Calculated properties

With PBE, we obtain for tetragonal Ga2AlNAs2 (I-4m2) (remark: doubtful: it includes the strain energy of another functional's geometry) an E_form of -0.15 eV atom⁻¹.
With PBE, we obtain for tetragonal Ge2SnN4 (I-42d) an E_form of 0.18 eV atom⁻¹.
Calculations on orthorhombic Mg3Se2S (Cmc21) with MACE-MPA-0 (machine-learned potential) yield an E_form of -1.31 eV atom⁻¹.
Calculations on TaWMo (Amm2) with vdW-DF-cx (remark: doubtful: it includes the strain energy of another functional's geometry) yield an E_form of -0.11 eV atom⁻¹.